hybrid DFT (HSE06) run on ZnBe2MoN4 (space group Pc) finished: calculated least direct gap = 3.21 eV
HSE06+D3 run on thallium barium selenide Tl4BaSe3 (space group I4/mcm) finished: calculated band gap = 0.56 eV
r²SCAN linear response, Monte Carlo run on KMn2AsS (space group Cmcm), transition: Néel finished: Néel temperature by linear response = 505 K
r²SCAN+U run on Sr2CoOsO6 (space group P-1) finished: density = 7.03 g/cm³, energy above competing phases = -42 meV/atom, states at Fermi level = 0.15 per eV per atom
DFT (r2SCAN) run on intermetallic WFe3Co2Al4 (space group P4/nmm) finished: density = 8.20 g/cm³, cohesive energy = 4.87 eV/atom, states at Fermi level = 0.194 per eV per atom
DFT (r2SCAN) run on intermetallic PaAl3 (space group Pm-3m) finished: magnetic moment = 0.00 μB per atom
r²SCAN+rVV10 run on Pb3(CO3)2(OH)2 (space group C2) finished: volume = 12.2 Å³ per atom
r²SCAN+rVV10 run on CuTeI (space group P41) finished: density = 5.82 g/cm³, energy above competing phases = 84 meV/atom, cohesive energy = 2.77 eV/atom
DFT (r2SCAN) run on strontium palladium hydride SrPd5H6 (space group P3m1) finished: formation energy = -0.27 eV per atom
DFT (r2SCAN) run on intermetallic Fe2CoIr (space group P4/mmm) finished: density = 12.01 g/cm³, energy above competing phases = 21 meV/atom, cohesive energy = 5.48 eV/atom, states at Fermi level = 0.67 per eV per atom
DFT (r2SCAN) run on ordered Cs0.5Rb0.5PdCl3 (space group Fm-3m) finished: formation energy = -1.34 eV per atom
DFT (r2SCAN) run on Li2CrN2 (space group P21/c) finished: volume = 10.2 Å³ per atom
DFT (r2SCAN) run on manganese iridium phosphide MnIrP (space group F-43m) finished: formation energy = -0.44 eV per atom
hybrid DFT (HSE06) run on copper chromium fluoride CuCrF6 (space group P-1) finished: calculated band gap = 3.10 eV
PBE0 run on cesium thallium indium fluoride Cs2TlInF6 (space group Fm-3m) finished: calculated band gap = 6.21 eV
hybrid DFT (HSE06) run on cesium hydroxide (CsOH) (space group Pnma) finished: calculated least direct gap = 5.56 eV